We ran HSE06 on HgS (mercury sulfide) [P63/mmc] and found that its calculated band gap is 0.41 eV. Experimentally, HgS (cinnabar (alpha), P3121) has a band gap of 2.1 eV (direct).

When HfW2N (hafnium tungsten nitride) [P4/nmm] (lattice parameters set to HfTa2N values) is calculated with PBEsol, the calculated band gap is 0.00 eV.

We ran WC on Pd3Se4 (palladium selenide) [C2/m] (uniaxially strained by -1.5% along [100]) and found that its calculated band gap is 0.00 eV.

We ran HSE06 on Y2NiAl4Ge2 [I4/mmm] and found that its calculated band gap is 0.00 eV.

When Ga4B2N4AsP [Cm] is calculated with r2SCAN+D3(BJ)-ATM, the calculated band gap is 1.37 eV.

We ran HSE06 on K2ZrTaC6 [Fm-3m] (on the lattice of K2ZrTaO6) and found that its calculated band gap is 0.00 eV.

When the Au-Cu compound Au3Cu2 [R-3m] is calculated with r2SCAN+SOC, the calculated band gap is 0.00 eV.

When SnPt2S2Se4 [P-3m1] is calculated with N12-SX, the calculated band gap is 0.31 eV.

When LaCoNb2O7Cl [P4/mmm] is calculated with r2SCAN-L, the calculated band gap is 0.00 eV.

When CaMgMo2N6 [P1] (+2% biaxial strain in the (010) plane, other dimensions held) is calculated with r2SCAN, the calculated band gap is 0.55 eV.

When CuInTe2 (copper indium telluride) [I-42d] (uniaxially strained by -0.75% along [001]) is calculated with r2SCAN0, the calculated band gap is 1.86 eV. As measured, unstrained CuInTe2 (chalcopyrite, I-42d) has a band gap of 0.95 eV (298 K).

When Sn5S2Se2Te [R3m] (-0.8% biaxial strain in the (10-10) plane) is calculated with GW (G₀W₀@r2SCAN) (remark: doubtful: the cells may differ in a second way, such as a distortion that only some of them made, so their differences needn't come from the stated change), the calculated band gap is 0.21 eV.

We ran mTASK on C16H16N2Te4 [P-1] and found that its calculated band gap is 0.84 eV.

We ran PBEsol on Ca5MgIr2O12 (calcium magnesium iridium oxide) [P1] and found that its calculated band gap is 0.15 eV.

We ran HSE06 on In2BiTe (indium bismuth telluride) [P4/mmm] (lattice parameters set to In2BiSe values) and found that its calculated band gap is 0.00 eV.

We ran HSE06 on CdZn7O8 [P3m1] (-1% biaxial strain in the (11-20) plane) and found that its calculated band gap is 1.72 eV.